Calculated properties

## Al2O3(0001) (α phase, clean surface), ordered monolayer of the amine C18H39N (R-NH2 → RNH2*, R = octadecyl), packing density 3.41 molecules/nm², 2 per supercell
rev-vdW-DF2 results
remark: this kind of calculation missed its lab check; such changes were mostly too negative
work function shift relative to the uncoated surface, from the vacuum potential step in the absence of band bending: -2.07 eV

## TiHI3(ads) on Al3Ti(110) with Al termination
optB88-vdW//rev-vdW-DF2 results
remark: the same calculation in rev-vdW-DF2 missed its lab check
E_form (ref. Ti(s), HI(g), H2(g)): -6.04 eV

## F on O's site in amorphous InGaZnO4 of low density (5.24 g/cm³), at an O site originally bonded to Zn at 2.00 Å, In at 2.04 Å, In at 2.05 Å
r2SCAN meta-GGA results
remark: a learned potential made the glass; not checked against measurements; one site in one model; in a larger cell the conduction band may take its electrons
(-1/+1) transition level below the conduction band: -0.71 eV

## methylated a-SiO2 (SiOCH model) with 2.8 Si-CH3 and 1.4 OH per nm², reaction [C4H10O3Si]H* + Ru(EtCp)2 → [C4H10O3Si]Ru(EtCp)* + EtCpH (Ru(EtCp)2 = bis(ethylcyclopentadienyl)ruthenium) at a full inhibitor layer of butyltrihydroxysilane (bound by Si(nBu)(OH)3 → SiC4H11O3* + H*; 2.8 per nm²), less one molecule per cell,, 1.45 nm² surface unit cell
ωB97M-V//r2SCAN+rVV10 results
remark: not checked against measurements; one patch of a glass that a learned potential made; the slab may have a lower form
E(adsorbed products) − E(separated reactants): 0.45 eV

## am-HfO2 with a surface OH concentration of 6.7 per nm², O atom (bonded to H and C; donating an H bond to O) of intact adsorbed EtCOOH, coverage = 0.84/nm2
PBEsol ΔSCF on r2SCAN+rVV10 geometries results
remark: not checked against measurements; one small patch, and a learned potential made the glass
core-level O 1s binding-energy shift (relative to O bonded to H and C in gaseous EtCOOH): -1.83 eV

## gaseous Ti(OtBu)2⁻, doublet, anion of: bis(tert-butoxo)titanium
ωB97X-D3(BJ) results
zero-point vibrational energy: 6.819 eV

## ScF3(100) at its fivefold site, ligand transfer F* + AlCl(CH3)2 → Cl* + AlF(CH3)2, which hands Cl to a top Sc atom (originally bonded to 5 F), surface unit cell of 1.62 nm²
r2SCAN+rVV10 results
remark: this method missed its lab check on barriers; a lower path may exist; no saddle was found
activation barrier relative to the adsorbed state: 2.17 eV

## beta-Si3N4 in P63/m, Zn atom occupying a Si lattice site (ZnSi), total spin moment of 2 μB in the 0 charge state and 1 μB in the -1 charge state
HISS results
remark: this method missed its lab check
(-1/0) acceptor level above the valence band: 1.09 eV
(-1/0) acceptor level below the conduction band: 5.53 eV

## polar orthorhombic (Pca21) ZrO2 with Ga on 6.25% of the cation sites and Ta on 6.25% of the cation sites, stress-free, one quasi-random Zr28Ga2Ta2O64 cell, single domain, axis 1 the long one and 3 along the polarization as counted from fluorite
r2SCAN+rVV10 results
remark: not checked against measurements
C44: 80 GPa
C55: 76 GPa
C66: 112 GPa

## unsupported 8-cation-layer ZrO2 (011) slab cleaved from the centrosymmetric orthorhombic Pbcn phase, clean slab, indexed to a 5.0 × 5.6 × 5.2 Å bulk cell
one-shot HSE06 on r2SCAN+rVV10 orbitals and geometries results
remark: not checked against measurements
polymorph energy of the bulk from which the slab was cut, measured from the monoclinic (P21/c) bulk: 108.6 meV per cation

## amorphous InGaZnO_x (In/Ga/Zn molar ratio 1/3/6), In atom (neighbours O at 2.17, 2.17, 2.18, 2.19, 2.25 and 2.25 Å; nearest metal Zn at 2.98 Å; 4.71 Å from the defect) at an O vacancy (charge +1; the missing O was bonded to 4 Zn; nearest metals Zn at 1.9 Å, Zn at 2.0 Å, Zn at 2.3 Å, Zn at 2.5 Å and Zn at 2.6 Å)
HSE06 on r2SCAN geometries results
remark: a learned potential made the glass; it may ionize in a larger cell; this form is never the stable one in HSE06
site-projected s spin magnetisation (PAW sphere): 0.004 electrons
on-site p spin magnetisation within the PAW radius: 0.000 electrons
d contribution to the atomic spin moment inside the PAW sphere: 0.000 electrons

## diamond cubic Si in Fd-3m, Al on Si's site next to a vacancy of Si, charge -1, spin 1, about D3d symmetry, nucleus: Si with 4 Si at 2.36 to 2.39 Å, 4.0 Å from the atom with the most spin, mean of 6 alike
HSE06 hybrid DFT results
remark: the ground state is unsure
net spin within the atom's Voronoi cell: 0.012 electrons
l = 0 projected spin population in the atom's PAW sphere: 0.001 electrons
spin-up minus spin-down p occupation in the atom's PAW sphere: 0.005 electrons

## bare W(110), reaction C3H7Si* → C3H7* + Si* at a full inhibitor layer of trichloro(propyl)silane (bound by Si(nPr)Cl3 → SiC3H7* + 3 Cl*; 1.3 per nm²), 1.48 nm² cell
optB88-vdW//r2SCAN+rVV10 results
remark: r2SCAN+rVV10 missed its lab check on layers' densities and losses
reaction barrier: 1.57 eV

## one Ag atom adsorbed on 2% biaxially tensile-strained free-standing pristine monolayer 1H-MoS2
RPBE on r2SCAN+rVV10 geometries results
remark: the same calculation in r2SCAN+rVV10 missed its lab check
binding energy at the most stable site, relative to the free atom (positive = bound): -0.07 eV
saddle-point energy for passing through, measured from the free-atom limit: 5.27 eV

## adsorbate-free Ru (0001) facet, C atom (bonded to H, C and S, and to Ru of the surface; one of 2 alike) of intact adsorbed thiophene, coverage = 0.99/nm2
RPBE ΔSCF on r2SCAN+rVV10 geometries results
remark: its lab check passed, but had no case like this; at best metastable, as a reacted form is lower
C 1s BE (vs. EF, one-point calibration to experiment): 284.47 eV

## reaction H2O* + Br* → HBr* + OH* on Si-terminated tetragonal MoSi2(112)
harmonic transition-state theory on optB88-vdW//rev-vdW-DF2 results
remark: the same calculation in rev-vdW-DF2 missed its lab check on barriers; a lower minimum lies just before the saddle
log10 of the forward rate constant in s⁻¹ at 200 °C, per site at unit coverages: 10.4
log10 of the forward rate constant in s⁻¹ at 300 °C, per site at unit coverages: 10.6
log10 of the forward rate constant in s⁻¹ at 400 °C, per site at unit coverages: 10.7

## amorphous In2O3, O atom (bonded to 3 In; 3.72 Å from the defect) at an O vacancy (charge +2; the missing O was bonded to 3 In; nearest metals In at 2.5 Å, In at 2.9 Å, In at 3.2 Å, In at 3.6 Å and In at 3.8 Å)
r2SCAN meta-GGA results
remark: such values missed their lab check; a learned potential made the glass; includes a lasting rearrangement of the glass
¹⁷O quadrupole coupling C_Q (eQV_zz/h): -4.62 MHz
quadrupolar asymmetry parameter ηQ: 0.73

## organosilicate glass (SiCOH) with CH3/Si = 2/3 (Si27C18O45H54 model), reaction Si-O + CH3OH → Si-OCH3 + H-O of one molecule with one Si-O bond, one representative site, d(Si–O) = 1.62 Å, ∠Si–O–Si = 150°, attacked Si bound to 3 O + 1 C, leaving O to 2 Si
transition-state theory on r2SCAN+rVV10 results
remark: not checked against measurements; the glass is a bond-switching model; no tunnelling or back reaction
log10 of the frequency factor in s⁻¹ at 25 °C, zero-point term included: 12.6
log10 of the rate constant in s⁻¹ from the pre-reaction complex at 400 °C: -0.8
log₁₀ of the pseudo-first-order rate constant per bond in s⁻¹, in equilibrium with gas at 1 bar and 400 °C: -5.8
log10 of the frequency factor in s⁻¹ at 400 °C, zero-point term included: 11.7
log10 of the rate constant in s⁻¹ from the pre-reaction complex at 900 °C: 4.3
log₁₀ of the pseudo-first-order rate constant per bond in s⁻¹, in equilibrium with gas at 1 bar and 900 °C: -1.6

## amorphous InGaZnO_x (In/Ga/Zn molar ratio 2/2/1), Zn atom (bonded to 4 O; 3.67 Å from the defect) at interstitial H (charge -1; as H on metal; nearest metals In at 1.8 Å, In at 2.1 Å, Ga at 3.3 Å, Zn at 3.4 Å and In at 3.6 Å)
r2SCAN meta-GGA results
remark: such values missed their lab check; a learned potential made the glass; usually not the lowest form at this charge
⁶⁷Zn quadrupole coupling C_Q (eQV_zz/h): 25.2 MHz
quadrupolar asymmetry parameter ηQ: 0.68

## a single Ru adatom on Cu(100) with Mg in a quarter of its top layer
DFT (PBEsol) results
remark: the same calculation in r2SCAN+rVV10 missed its lab check on metal adatoms; the adatom is metastable, as it's lower once it enters or rearranges the surface; the added element's arrangement is assumed
adsorption energy relative to the free atom (negative = bound): -4.559 eV

## gas-phase dissociation Ni(EtCp)H → Ni(EtCp) + H
B2GP-PLYP-D3(BJ)//ωB97X-D3(BJ) results
remark: not checked against measurements
BDE(0 K): 2.25 eV

## N(CH3)2* + H2O* → HN(CH3)2* + OH* on Mo(321)
RPBE//rev-vdW-DF2 results
ETS − EIS, with the reactants adsorbed separately as the initial state: 0.68 eV

## gaseous BF3, name: boron trifluoride
ωB97M-V//ωB97X-D3(BJ) results
F(2p) character of the hole left by vertical ionisation: 100 %
√⟨r²⟩ of the orbital emptied upon vertical ionization: 1.5 Å

## cubic SrTiO3 in Pm-3m, N in an interstitial position (N_i)
r2SCAN meta-GGA results
remark: the spin is unsure; a lower state may be missing
unpaired electron number in the q = +3 state: 0.0
unpaired electron number in the q = +2 state: 1
unpaired electron number in the q = +1 state: 0.0
unpaired electron number in the q = 0 state: 1
unpaired electron number in the q = -1 state: 0.0